We ran HSE06 on r²SCAN geometries on undissociated screw dislocation with interstitial Na at its core, in ZnTe (zinc telluride) [#216] (Burgers vector 1/2⟨110⟩, line along ⟨110⟩, lowest core structure found, one defect per 17.3 Å of line) (remark: not checked against measurements) and found that its most stable charge state (at the core, Fermi level at mid-gap) is 1 e, its most stable charge state (in the bulk, Fermi level at mid-gap) is 1 e, its transition level above the bulk valence band (+3/+2, at the core) is 0.32 eV, its transition level above the bulk valence band (+2/+1, at the core) is 0.46 eV and its transition level above the bulk valence band (+1/-1, at the core) is 1.46 eV.

When H at an interstitial site in amorphous In-Ga oxide (In:Ga = 2:1 at. ratio) (mean over samples) is calculated with HSE06 (relaxed in HSE06) + transition-state theory with r²SCAN prefactors (remark: a learned potential made the glass; the activation energy is too high, to judge by measurements), the log10 of the defect's diffusivity in cm²/s (charge +1, at 100 °C) is -18.4.

We ran r2SCAN meta-GGA on C_O defect near the interface between amorphous HfO2 and the amorphous InGaZnO4 beneath it (6.1 Å into the amorphous InGaZnO4 from interface 1) (remark: one site in one model; one charge is only metastable; the glass itself may hold the carrier; includes a wider rearrangement of the stack; an unsure charge correction; the same calculation in HSE06 missed its lab check) and found that its transition level above valence band of amorphous InGaZnO4 (+6/+4) is 2.34 eV.

When gaseous AcOEt (name: ethyl acetate) is calculated with G0W0@ωB97X-D3(BJ)//ωB97X-D3(BJ), the binding energy of occupied level 7 (counted from the highest, with levels of like energy grouped) is 14.3 eV, the binding energy of occupied level 8 (counted from the highest, with levels of like energy grouped) is 14.8 eV, the binding energy of occupied level 9 (counted from the highest, with levels of like energy grouped) is 15.6 eV, the binding energy of occupied level 10 (counted from the highest, with levels of like energy grouped) is 16.2 eV, the binding energy of occupied level 11 (counted from the highest, with levels of like energy grouped) is 16.9 eV and the binding energy of occupied level 12 (counted from the highest, with levels of like energy grouped) is 17.0 eV.